Calculated properties

r²SCAN gives SnGeO4 (Cmmm) a κL along the highest-κ direction at 300 K (r2SCAN, BTE) of 38.52 W/m·K and a lattice thermal conductivity enhancement on isotopic purification at 300 K (r2SCAN) of 3.9 %.

r²SCAN gives Cd3 Cu6 S12 Sb4 (R3) (temperature: 300) a κL along the highest-κ direction at 300 K (r2SCAN, BTE) of 2.53 W/m·K, a direction-averaged phonon thermal conductivity of the isotopically pure crystal at 300 K from the Boltzmann transport equation with r2SCAN of 2.54 W/m·K, a 4ph scattering rate Γ_4ph normalised by the total rate for heat-carrying modes at 300 K (BTE with r2SCAN force constants) of 12.5 %, a phonon MFP at 50% of cumulative κL at 300 K from the Boltzmann transport equation with r2SCAN of 99.0 nm, an a-axis lattice thermal conductivity at 300 K (r2SCAN, phonon BTE) of 2.53 W/m·K and a κL along b at 300 K (r2SCAN, phonon BTE) of 2.53 W/m·K.